First-principles data

compound & space group & system & functional & DOS near EF (about ±0.2 eV) [states/eV per atom] & E(ε) − E(0) [meV per atom] & τ [GPa] \\
\hline
tetragonal SnKO3 & P4mm & sheared by +1.8% between the [100] and [001] axes & PBE & 0.985 & 0.337 & 0.344 \\